Simulation summary

* Tl4ZrTe4 (space group C2/m), (110) face, film 12.1 angstroms in thickness: LDA ionization potential 4.70 eV
* ScCr5 (space group C2/m): PBEsol electronic DOS in a window of about ±0.4 eV centered on the Fermi energy 0.940 states/eV per atom